First-principles data

Q: What does HSE06 give for BaLaCuO4 (space group No. 107) (remark: doubtful: it relaxed to a cell whose proportions differ from the given one's by over 8%)?
A: The lowest zone-centre optic mode frequency (negative when imaginary) is 94.80 cm⁻¹.

Task: estimate the LAK result for SrCu2P4 (space group No. 139) (remark: doubtful: it includes the strain energy of another functional's geometry).
Answer: enthalpy of formation -0.40 eV atom⁻¹

Task: estimate the PBEsol result for Ca3BeN2O (space group No. 123).
Answer: lowest zone-centre optic mode frequency (negative when imaginary) 126.0 cm⁻¹, ε_∞ (isotropic average) 5.146 and long-wavelength index of refraction (isotropic average) 2.269

Q: What does MACE-MPA-0 (machine-learned potential) give for β-silicon nitride (uniaxially strained by -2.25% along [11-20])?
A: The strain energy E_s is 5.532 meV/atom and the uniaxial stress σ (positive in tension) is -7.333 GPa.

Q: What does PBEsol give for tetraindium tritelluride (space group No. 166)?
A: The lowest zone-centre optic mode frequency (negative when imaginary) is 47.44 cm⁻¹.

Q: What does r2SCAN give for AuPd4In (space group No. 156)?
A: The mean atomic volume is 16.4 Å3/atom.

Q: What does HSE06 give for Ta2InC (space group No. 160)?
A: The mean density of states in a window of roughly ±0.2 eV centred on E_F is 0.333 states/eV per atom and the average band velocity magnitude at E_F is 6.006 10⁵ m/s.

Q: What does LDA give for scandium vanadate (space group No. 63) (remark: doubtful: it includes the strain energy of another functional's geometry)?
A: The enthalpy of formation is -3.19 eV atom⁻¹.

Q: What does PBEsol give for Ga3NP2 (space group Imm2) (+0.8% biaxial strain in the (001) plane)?
A: The distance from gallium to the furthest atom in its first coordination sphere is 2.348 Å and the perpendicular strain ε_⊥ along the (001) normal is -0.820 %.

Task: estimate the PBEsol result for CaTi2O5 (space group No. 59).
Answer: lattice parameter a 3.585 Å, b 11.58 Å, c lattice constant 4.895 Å, calculated density 3.527 g/cm³ and mean nearest-neighbour (NN) spacing 1.874 Å

Task: estimate the r2SCAN+D3(BJ) result for Sr3Sc2Ag2O5Se2 (space group No. 139).
Answer: ε_∞ (isotropic average) 5.296 and long-wavelength index of refraction (isotropic average) 2.301

Q: What does PBEsol give for Pb6SnS7 (space group No. 166)?
A: The lowest zone-centre optic mode frequency (negative when imaginary) is 25.80 cm⁻¹.